At the HSE06 on r²SCAN geometries level, an In atom (bonded to 5 O at 2.06 to 2.26 Å) in amorphous In2O3 (defect-free, quenched sample 6) (remark: such values missed their lab check, which had only other elements; a learned potential made the glass) shows a quadrupole coupling C_Q of ¹¹⁵In of 96 MHz.
At the DFT (r2SCAN) level, an In atom (bonded to 6 O; 2.77 Å from the defect) at an O vacancy with one H 2.0 Å away (charge -1; as H on metal; the missing O was bonded to 3 In and 1 Ga; the metals nearest to the vacant site are Ga at 1.8 Å, In at 1.8 Å, In at 2.2 Å, In at 2.4 Å and Ga at 3.8 Å) in amorphous In-Ga-Zn-O (In:Ga:Zn = 3:2:1) (remark: such values missed their lab check, which had only other elements; a learned potential made the glass; it may ionize in a larger cell; metals trap two of the electrons, and in HSE06 such forms are almost never as stable as charge +1) shows a quadrupole coupling C_Q of ¹¹⁵In of 154 MHz and a field-gradient asymmetry η of 0.75.
At the HSE06 on r²SCAN geometries level, an In atom (bonded to 6 O; 3.04 Å from the defect) at interstitial H (charge +1; as a hydroxyl; nearest metals Ga at 2.4 Å, In at 2.6 Å, In at 2.7 Å, Zn at 2.8 Å and In at 3.0 Å) in amorphous In-Ga-Zn-O (In:Ga:Zn = 3:1:1) (remark: such values missed their lab check, which had only other elements; a learned potential made the glass) shows a quadrupole coupling C_Q of ¹¹⁵In of 182 MHz.
According to LAK on r²SCAN geometries, an In atom (bonded to 5 O; 3.91 Å from the defect) at an O vacancy holding two H (charge 0; as two H on metals; the missing O was bonded to 3 In and 1 Ga; nearest metals In at 2.1 Å, Ga at 2.2 Å, In at 2.3 Å, In at 2.4 Å and In at 3.3 Å) in amorphous indium-gallium oxide (3:1 In:Ga) (remark: such values missed their lab check, which had only other elements; a learned potential made the glass) has a quadrupole coupling C_Q of ¹¹⁵In of 225 MHz.
According to HSE06 on r²SCAN geometries, an In atom (bonded to 6 O and 1 H; to 7 O without the defect; 2.31 Å from the defect) at an O vacancy with one H 4.1 Å away (charge -1; as H on metal; the missing O was bonded to 1 In and 2 Ga; the metals nearest to the vacant site are In at 1.6 Å, In at 1.6 Å, In at 2.9 Å, In at 3.2 Å and Ga at 3.5 Å) in amorphous indium-gallium oxide (2:1 In:Ga) (remark: such values missed their lab check, which had only other elements; a learned potential made the glass; metals trap two of the electrons, and in HSE06 such forms are almost never as stable as charge +1) has a quadrupole coupling C_Q of ¹¹⁵In of 204 MHz.
According to DFT (r2SCAN), an In atom (bonded to 5 O; to 6 O without the defect; 2.10 Å from the defect) at an O vacancy (charge +2; the missing O was bonded to 3 In; nearest metals In at 2.1 Å, In at 2.5 Å, In at 2.8 Å, Zn at 3.0 Å and Zn at 3.3 Å) in amorphous indium-zinc oxide (2:1 In:Zn) (remark: such values missed their lab check, which had only other elements; a learned potential made the glass; includes a lasting rearrangement of the glass) has a quadrupole coupling C_Q of ¹¹⁵In of -214 MHz and a field-gradient asymmetry η of 0.42.
At the DFT (r2SCAN) level, an In atom (bonded to 5 O; to 6 O without the defect; 2.06 Å from the defect) at an O vacancy (charge +2; the missing O was bonded to 3 In; nearest metals In at 2.1 Å, In at 2.1 Å, In at 2.7 Å, Zn at 3.0 Å and In at 3.8 Å) in amorphous indium-zinc oxide (5:1 In:Zn) (remark: such values missed their lab check, which had only other elements; a learned potential made the glass) shows a quadrupole coupling C_Q of ¹¹⁵In of 237 MHz and a field-gradient asymmetry η of 0.87.
According to HSE06 on r²SCAN geometries, an In atom (bonded to 6 O; to 7 O without the defect; 2.69 Å from the defect) at an O vacancy (charge +2; the missing O was bonded to 2 In and 1 Ga; nearest metals In at 2.0 Å, Ga at 2.1 Å, Ga at 2.5 Å, In at 2.7 Å and Ga at 3.3 Å) in a-InGaZnO4 (cooling rate 3 K/ps) (remark: such values missed their lab check, which had only other elements; a learned potential made the glass) has a quadrupole coupling C_Q of ¹¹⁵In of -212 MHz.
At the HSE06 on r²SCAN geometries level, an In atom (bonded to 5 O at 2.09 to 2.21 Å) in amorphous indium-gallium oxide (1:2 In:Ga) (quenched sample no. 5, free of defects) (remark: such values missed their lab check, which had only other elements; a learned potential made the glass) shows a quadrupole coupling C_Q of ¹¹⁵In of 354 MHz.
At the DFT (r2SCAN) level, an In atom (neighbours O at 2.06, 2.10, 2.15, 2.17 and 2.29 Å; nearest metal Ga at 2.96 Å; 3.76 Å from the defect) at an O vacancy (charge +2; the missing O was bonded to 3 Ga; nearest metals Ga at 2.0 Å, Ga at 2.2 Å, Ga at 2.3 Å, Ga at 3.2 Å and In at 3.5 Å) in amorphous indium-gallium oxide (1:1 In:Ga) (remark: such values missed their lab check, which had only other elements; a learned potential made the glass) shows a quadrupole coupling C_Q of ¹¹⁵In of 184 MHz and a field-gradient asymmetry η of 0.88.
According to DFT (r2SCAN), an In atom (bonded to 6 O at 2.10 to 2.61 Å) in amorphous In-Ga-Zn oxide (In:Ga:Zn = 2:3:1) (defect-free, quenched sample 7) (remark: such values missed their lab check, which had only other elements; a learned potential made the glass) has a quadrupole coupling C_Q of ¹¹⁵In of 157 MHz and a field-gradient asymmetry η of 0.60.
At the HSE06 on r²SCAN geometries level, an In atom (bonded to 5 O; 3.24 Å from the defect) at interstitial H (charge -1; as H on metal; nearest metals Zn at 1.7 Å, In at 1.9 Å, In at 3.1 Å, Zn at 3.2 Å and In at 3.2 Å) in amorphous In-Ga-Zn-O (In:Ga:Zn = 4:1:1) (remark: such values missed their lab check, which had only other elements; a learned potential made the glass; usually not the lowest form at this charge; the sign means little, as η is near 1) shows a quadrupole coupling C_Q of ¹¹⁵In of 164 MHz.